DFT results

| Compound | Space group | Method | Electron effective mass [electron masses] |
|---|---|---|---|
| C23H11F5Te2S2 | P-1 | rVV10 | 2.36 |